DFT results

Br2CrPb2S2 (I4/mmm) | r²SCAN+rVV10 | theoretical density: 6.44 g/cm^3 | energy above the convex hull of competing phases: 101 meV atom⁻¹ | cohesive energy of the solid: 3.55 eV atom⁻¹